DFT-PBEsol predicts that Hf<sub>3</sub>Ru<sub>2</sub>Ir (110) (space group P4/mmm) (9.2 Å film) has a calculated band gap of 0.00 eV.
TM predicts that I substituting for Te (3-fold site) in SnSb2Te4 (space group R-3m) (1 in 16) has a calculated widest gap near the Fermi level of 0.405 eV and a calculated gap between filled and empty levels of 0.000 eV.
DFT-r2SCAN gives Na<sub>Ti</sub> in antiferrodistortive STO (1 in 8) a lattice constant a of 5.561 Å, a lattice constant c of 7.936 Å, a mean distance from the doped site to its 6 nearest neighbours of 2.142 Å and a change in volume per atom of 2.962 %.
DFT-r2SCAN predicts that N substituting for S (3-fold site) in Hf5S8 (space group R-3m) (1 in 16) has a substitution energy of 0.19 eV.
DFT (LDA) predicts that Cs<sub>2</sub>MoOCl<sub>5</sub> (space group I4mm) has a largest spin moment on one atom of 0.791 μB.
rev-vdW-DF2 predicts that V<sub>2</sub>GaC MAX phase (10-10) (12.6 Å film) has a work function of 4.12 eV.
r2SCAN+rVV10 gives ScCo<sub>4</sub>Sn<sub>2</sub>Ge<sub>4</sub> (001) (space group I-42m) (4.1 Å film) a density of states within about 0.2 eV of the Fermi level of 0.653 states/eV per atom.
DFT (LDA) predicts that neutral Si<sub>i</sub> in ordered Ge<sub>0.0625</sub>Si<sub>0.9375</sub> (space group Pmm2) (32-atom cell, Si-rich) (remark: doubtful: it includes the strain energy of another functional's geometry) has a formation energy of 3.22 eV.
DFT-PBEsol predicts that Rb4TeSSe4 (space group Cm) has a volume of 33.0 Å³/atom.
DFT-r2SCAN predicts that a neutral Sr vacancy (5-fold site) in Sr2HgP2 (space group Cmc21) (30-atom cell, from the pure elements) (remark: doubtful) has a formation energy of 4.78 eV.
DFT-PBEsol predicts that ordered Cd<sub>0.25</sub>Zn<sub>0.75</sub>Se (space group I-42m) has a volume of 23.7 Å³/atom.
HSEsol gives Nb<sub>4</sub>InC<sub>2</sub>P (11-20) (space group P-6m2) (4.8 Å film) a calculated band gap of 0.00 eV.
DFT-HSE06 gives Cd<sub>3</sub>Zn<sub>2</sub>S<sub>3</sub>Te<sub>2</sub> (010) (space group Cm) (8.3 Å film) a calculated band gap of 2.64 eV.
N12-SX predicts that ScBiO<sub>3</sub> (space group Pnma) has a calculated band gap of 4.26 eV.
PET-OMat-S (machine-learned potential) gives V<sub>2</sub>Pd<sub>5</sub> (space group C2/c) a shear modulus (Hill average) of 59.36 GPa, a Young's modulus (Hill average) of 159.0 GPa, a Poisson's ratio (Hill average) of 0.339, a longitudinal speed of sound in a polycrystal of 4.892 km/s, a transverse speed of sound in a polycrystal of 2.413 km/s and an elastic Debye temperature of 328.9 K.
SevenNet-l3i5 (machine-learned potential) predicts that MgNi<sub>4</sub>As<sub>2</sub> (space group P4<sub>2</sub>/mnm) (remark: without LO-TO splitting) has a highest zone-center phonon of 266 cm-1.